First-principles data

According to DFT-PBE, Ru$_7$Co (space group Pmmm, #47) has a DOS within ~0.2 eV of E$_F$ of 1.212 states/eV per atom, a spin polarization near the Fermi level of -5.62 % and a maximum atom-resolved spin moment of 0.974 μB.
At the DFT-PBE level, Be$_4$Se$_3$S (space group P$\bar{4}$3m, #215) (-3% biaxial strain in the (111) plane) (remark: without LO-TO splitting) shows a maximum zone-center phonon frequency (no LO-TO splitting) of 642 1/cm.